DFT results

When F⁻ attack on the germanium model cluster GeH(GeH$_3$)$_2$-GeH$_3$ with Ge–Ge bond rupture in aqueous solution (3 further explicit waters, etchant at 1 mol/L, direct path with no adduct) is calculated with LC-ωPBE-D3(BJ)/SMD//B3LYP-D4 (remark: this method missed its lab check; the change with temperature is unreliable; ωB97M-V's barriers for Ge and SiGe are far above those from measured etch rates), the log₁₀(k$_{TST}$/s⁻¹) per bond (80 °C, [etchant] = 1 M) is -14.3.

We ran DD-PBE0 on interstitial H in non-crystalline Ga-Zn oxide of metal ratio Ga:Zn = 1:1 (mean over sites) (remark: a learned potential made the glass; not checked against measurements; in r2SCAN it would probably ionise first at some sites; a larger cell would probably lower r2SCAN's barrier at some sites) and found that its lowest elementary-step barrier for H leaving a metal to become a hydroxyl, charge -1 is 1.50 eV.

When dissolved Li in MoSi2 in I4/mmm (rich limits set by the pure elements or spontaneous vacancies, ignoring other compounds) is calculated with PBEsol on r2SCAN geometries (remark: the same calculation in r2SCAN missed its lab check; may not be converged with the cell's size; this route is in doubt), the activation energy for Si-vacancy-mediated diffusion at equilibrium under Mo-rich conditions, referenced to the most stable site is 2.72 eV and the Si-rich equilibrium activation enthalpy of diffusion via V_Si, with its most stable site as the zero of energy is 3.86 eV.

When an ordered monolayer of the amine C8H19N (R-NH2 → RNH2*, R = octyl) on pristine m-HfO$_2$($\bar{1}$11) (2.29 molecules per nm², 1 per cell) is calculated with r2SCAN+rVV10 on rev-vdW-DF2 geometries (remark: this kind of calculation missed its lab check; such changes were mostly too negative), the work function shift relative to the uncoated surface, from the vacuum potential step in the absence of band bending is -1.52 eV.